compound & symmetry & theory & bulk modulus [GPa] \\
\hline
MnSe$_{4}$TeZn$_{4}$ & I-4 & PBEsol & 60 \\
MgRhSc$_{2}$ & P4/mmm & PBEsol & 69 \\
In$_{2}$S$_{2}$Se$_{3}$ & Cm & r2SCAN & 24 \\
Li3AgF6 & R3 & SevenNet-0 (machine-learned potential) & 50 \\